BaRhAl<sub>2</sub> (#166) by DFT (r2SCAN) => electrical resistivity at 300 K 30 μΩ cm
MgLu<sub>2</sub>Ag (#225) by DFT (r2SCAN) (remark: doubtful: two programs disagree under PBEsol) => electrical resistivity at 300 K 24 μΩ cm
CaPdRhP<sub>2</sub> (#119) by DFT (r2SCAN) => electrical resistivity at 300 K 29 μΩ cm
BaScPd2Ga2 (P-3m1), on the lattice of BaYPd2Ga2 by DFT (PBEsol) => electrical resistivity at 300 K 51 μΩ cm
BaSrPd2Zn2 (P-3m1) by DFT (r2SCAN) => electrical resistivity at 300 K 16 μΩ cm
Y<sub>2</sub>Ir<sub>2</sub>Cu (#71) by DFT (r2SCAN) => electrical resistivity at 300 K 35 μΩ cm
MgY<sub>3</sub>O (#47) by DFT (PBEsol) => electrical resistivity at 300 K 33 μΩ cm
La2Co2I (P-6m2) by DFT (r2SCAN) (remark: doubtful) => electrical resistivity at 300 K 172 μΩ cm